Simulation summary

r2SCAN predicts that AlNi₄Ta₂ (R3̄m) has an atomic volume of 13.0 Å^3/atom.
r2SCAN predicts that TiMg₃O₃N (P4/mmm) has a polarization contrast in reflectance at 555 nm of 8 points.
r²SCAN+rVV10 predicts that ThCr2Si2-type Ni₂SmAs₂ (remark: 4f levels left out) has a computed bandgap of 0.00 eV.
strained cells' stresses (r²SCAN) predicts that zinc monoarsenide (ZnAs) (P2₁/c) (temperature: 300, bands: hse06, carriers: electrons, doping: 19) has an AMSET input longitudinal modulus of 123 GPa.
HSEsol predicts that AlAs₃Te₆ (Pm) has an atomic volume of 27.6 Å^3/atom.
r2SCAN gives Mg₁₄GeO₁₃ (R3̄m) an enthalpy of formation of -2.74 eV per atom.
r2SCAN predicts that TiMgSb₂O₈ (Cmmm) has a total magnetic moment per atom of 0.00 μB/atom.
r²SCAN+rVV10 predicts that sulvanite-type copper tantalum telluride (temperature: 300) has a largest principal value of the r2SCAN BTE lattice thermal conductivity tensor at 300 K of 5.05 W/(m·K), an isotropic average of the lattice thermal conductivity tensor at 300 K without isotopic disorder (phonon Boltzmann equation, r2SCAN meta-GGA) of 5.12 W/(m·K), a Γ_4ph/Γ_total of heat-carrying phonons at 300 K (r2SCAN, BTE) of 8.4 %, a phonon mean free path at which the normalized cumulative κ_L reaches 0.5 (BTE with r2SCAN, T = 300 K) of 84.4 nm, a lattice contribution to the thermal conductivity along a at 300 K (Boltzmann transport, r2SCAN functional) of 5.05 W/(m·K) and a b-axis κ_l at T = 300 K obtained by solving the BTE with the r²SCAN functional of 5.05 W/(m·K).
HSE06 gives SnZnRb₂Te₄ (C2/c) a computed minimum direct band gap of 1.36 eV and a computed energy gap including spin-orbit interaction of 1.18 eV.
r²SCAN+rVV10 predicts that GeSi₂As₃ (C2/m) has a bulk elastic modulus of 33 GPa.
r²SCAN+D4 predicts that Bi₂GeS₄ (R3̄m) has a density ρ of 5.96 g/cc and a decomposition energy ΔE_d (compound minus competing phases) of 70 meV per atom.
r2SCAN predicts that ZrRhIn (P-62m) has a bulk resistivity at room temperature of 145.0 μΩ cm.